one Sc atom filling a single Co vacancy 0.1 Å beneath the Co/Si-terminated (100) facet of CoSi, Sc shifts off the site during geometry optimization by rev-vdW-DF2 → Sc height above the topmost atoms of the clean surface 0.73 Å, off-site displacement of Sc 0.80 Å, nearest Sc–Si separation 2.61 Å, nearest Sc–Co separation 2.84 Å, AIM atomic charge q_Sc 1.34 e, maximum host-atom displacement Δr_max 0.24 Å